* magnesium metatitanate (MgTiO₃) (space group P-1): r2SCAN square root of the per-axis mean-square displacement (MSD) of Mg at 0 K 0.052 Å, square root of the per-axis mean-square displacement (MSD) of Ti at 0 K 0.040 Å, square root of the per-axis mean-square displacement (MSD) of O at 0 K 0.058 Å
* GaVO4 (space group C2/m): r2SCAN square root of the per-axis mean-square displacement (MSD) of Ga at 0 K 0.037 Å, square root of the per-axis mean-square displacement (MSD) of V at 0 K 0.037 Å, square root of the per-axis mean-square displacement (MSD) of O at 0 K 0.058 Å
* S4 Ta3 (space group P6₃/m): r2SCAN square root of the per-axis mean-square displacement (MSD) of Ta at 0 K 0.029 Å, square root of the per-axis mean-square displacement (MSD) of S at 0 K 0.044 Å
* Ni4Pt (space group I4/m): r2SCAN square root of the per-axis mean-square displacement (MSD) of Ni at 0 K 0.040 Å, square root of the per-axis mean-square displacement (MSD) of Pt at 0 K 0.028 Å
* Lu1 O6 Y3 (space group C2): r2SCAN square root of the per-axis mean-square displacement (MSD) of Lu at 0 K 0.029 Å, square root of the per-axis mean-square displacement (MSD) of Y at 0 K 0.034 Å, square root of the per-axis mean-square displacement (MSD) of O at 0 K 0.054 Å
* Cr3 In1 Mn2 Se8 (space group R-3m): r2SCAN square root of the per-axis mean-square displacement (MSD) of Mn at 0 K 0.048 Å, square root of the per-axis mean-square displacement (MSD) of In at 0 K 0.041 Å, square root of the per-axis mean-square displacement (MSD) of Cr at 0 K 0.043 Å, square root of the per-axis mean-square displacement (MSD) of Se at 0 K 0.041 Å
* wurtzite InP (space group P63mc): r2SCAN+rVV10 square root of the per-axis mean-square displacement (MSD) of In at 0 K 0.041 Å, square root of the per-axis mean-square displacement (MSD) of P at 0 K 0.049 Å
* KSn(C2O4)F (space group P21/c): r2SCAN+rVV10 square root of the per-axis mean-square displacement (MSD) of K at 0 K 0.063 Å, square root of the per-axis mean-square displacement (MSD) of Sn at 0 K 0.044 Å, square root of the per-axis mean-square displacement (MSD) of C at 0 K 0.059 Å, square root of the per-axis mean-square displacement (MSD) of O at 0 K 0.071 Å, square root of the per-axis mean-square displacement (MSD) of F at 0 K 0.073 Å
* CrVF6 (space group R-3): r2SCAN+U square root of the per-axis mean-square displacement (MSD) of Cr at 0 K 0.038 Å, square root of the per-axis mean-square displacement (MSD) of V at 0 K 0.038 Å, square root of the per-axis mean-square displacement (MSD) of F at 0 K 0.061 Å
* iron(III) phosphite (Fe₂(HPO₃)₃) (space group P6₃/m): r2SCAN+U square root of the per-axis mean-square displacement (MSD) of Fe at 0 K 0.044 Å, square root of the per-axis mean-square displacement (MSD) of H at 0 K 0.131 Å, square root of the per-axis mean-square displacement (MSD) of P at 0 K 0.045 Å, square root of the per-axis mean-square displacement (MSD) of O at 0 K 0.064 Å
* B1 Ba1 Bi1 O4 (space group C2/m): r2SCAN square root of the per-axis mean-square displacement (MSD) of Ba at 0 K 0.039 Å, square root of the per-axis mean-square displacement (MSD) of Bi at 0 K 0.033 Å, square root of the per-axis mean-square displacement (MSD) of B at 0 K 0.056 Å, square root of the per-axis mean-square displacement (MSD) of O at 0 K 0.065 Å
* scandium(III) chloride (ScCl₃) (space group R-3): r2SCAN+rVV10 square root of the per-axis mean-square displacement (MSD) of Sc at 0 K 0.052 Å, square root of the per-axis mean-square displacement (MSD) of Cl at 0 K 0.062 Å
* K1 La1 Na1 Nb1 O5 (space group P4/nmm): r2SCAN square root of the per-axis mean-square displacement (MSD) of K at 0 K 0.070 Å, square root of the per-axis mean-square displacement (MSD) of Na at 0 K 0.059 Å, square root of the per-axis mean-square displacement (MSD) of La at 0 K 0.033 Å, square root of the per-axis mean-square displacement (MSD) of Nb at 0 K 0.033 Å, square root of the per-axis mean-square displacement (MSD) of O at 0 K 0.061 Å
* magnesium orthostannate (Mg₂SnO₄) (space group Pbam): r2SCAN square root of the per-axis mean-square displacement (MSD) of Mg at 0 K 0.051 Å, square root of the per-axis mean-square displacement (MSD) of Sn at 0 K 0.029 Å, square root of the per-axis mean-square displacement (MSD) of O at 0 K 0.053 Å
* Ca4Al6O12S (space group I-43m): r2SCAN square root of the per-axis mean-square displacement (MSD) of Ca at 0 K 0.052 Å, square root of the per-axis mean-square displacement (MSD) of Al at 0 K 0.045 Å, square root of the per-axis mean-square displacement (MSD) of O at 0 K 0.061 Å, square root of the per-axis mean-square displacement (MSD) of S at 0 K 0.057 Å
* Co3 Fe2 Ge1 (space group P-3m1): r2SCAN square root of the per-axis mean-square displacement (MSD) of Fe at 0 K 0.038 Å, square root of the per-axis mean-square displacement (MSD) of Co at 0 K 0.038 Å, square root of the per-axis mean-square displacement (MSD) of Ge at 0 K 0.037 Å